Calculated properties

crystal	case	theory	remark	Eth (thermochemical, 0 K) [eV]
gas-phase dissociative electron attachment e⁻ + Mg(NEtMe)2 → Mg(NEtMe)⁻ + NEtMe	-	ωB97M-V//ωB97X-D3(BJ)	not checked against measurements	1.87
gas-phase dissociative electron attachment e⁻ + BMe2(tBu) → BMe2⁻ + tBu	-	r²SCAN-D4//ωB97X-D3(BJ)	not checked against measurements	3.68
gas-phase ion-pair formation e⁻ + MnCp(CO)2(CNMe) → MnCp(CO)(CNMe)⁻ + CO⁺ + e⁻	CNMe: methyl isocyanide	ωB97M-V//ωB97X-D3(BJ)	not checked against measurements; the double hybrid and the other functionals disagree; spin-contaminated	15.07
gas-phase ion-pair formation e⁻ + MgCpCl → MgCl⁺ + Cp⁻ + e⁻	-	ωB97M-V//ωB97X-D3(BJ)	not checked against measurements	9.48
gas-phase ion-pair formation e⁻ + PtCl2(cod) → PtCl(cod)⁺ + Cl⁻ + e⁻	cod: 1,5-cyclooctadiene	r²SCAN-D4//ωB97X-D3(BJ)	not checked against measurements	6.80
gas-phase dissociative ionization e⁻ + PH(NEtMe)2 → P(NEtMe)2⁺ + H + 2 e⁻	-	ωB97M-V//ωB97X-D3(BJ)	not checked against measurements	8.52
gas-phase ion-pair formation e⁻ + AlCl2(StBu) → AlCl(StBu)⁺ (rearranged) + Cl⁻ + e⁻	-	CCSD(T)//ωB97X-D3(BJ)	not checked against measurements	8.13
dissociative ionization of gaseous HfF₄(C₂H₄) to HfF₄⁺ + C₂H₄ + 2e⁻ by electron impact	-	CCSD(T)//ωB97X-D3(BJ)	not checked against measurements	14.66
gas-phase dissociative ionization e⁻ + TaO(OH)(OtBu)2 → Ta(OH)(OtBu)2⁺ + O + 2 e⁻	-	PBE0-D3(BJ)//ωB97X-D3(BJ)	not checked against measurements	13.38
gas-phase dissociative ionization e⁻ + TiCp(NMe2)3 → TiCp(NMe2)2 + NMe2⁺ (rearranged) + 2 e⁻	-	PBE0-D3(BJ)//ωB97X-D3(BJ)	not checked against measurements	8.51
the gas-phase dissociative electron attachment e⁻ + GeH(OMe)3 → Ge(OMe)3 + H⁻	-	CCSD(T)//ωB97X-D3(BJ)	not checked against measurements	2.85
SnCl₃ + rearranged O₂CH⁺ + 2e⁻ channel in the electron ionization of gas-phase SnCl₃(O₂CH)	-	CCSD(T)//ωB97X-D3(BJ)	not checked against measurements	11.26
gas-phase dissociative ionization e⁻ + Hf(OMe)4(PMe3) → Hf(OMe)3(PMe3) + OCH3⁺ (rearranged) + 2 e⁻	-	PBE0-D3(BJ)//ωB97X-D3(BJ)	not checked against measurements	12.14
gas-phase dissociative electron attachment e⁻ + Pt(MeCp)HMe2 → Pt(MeCp)Me2⁻ + H	-	B2GP-PLYP-D3(BJ)//ωB97X-D3(BJ)	not checked against measurements	1.23
the gas-phase ion-pair formation e⁻ + ScH(tBu)2 → ScH(tBu)⁺ + tBu⁻ + e⁻	-	ωB97M-V//ωB97X-D3(BJ)	not checked against measurements	8.30
the gas-phase ion-pair formation e⁻ + Pd(OH)(Me-amd) → Pd(OH)⁻ + Me-amd⁺ (rearranged) + e⁻	Me-amd: N,N'-dimethylacetamidinato	B2GP-PLYP-D3(BJ)//ωB97X-D3(BJ)	not checked against measurements	9.57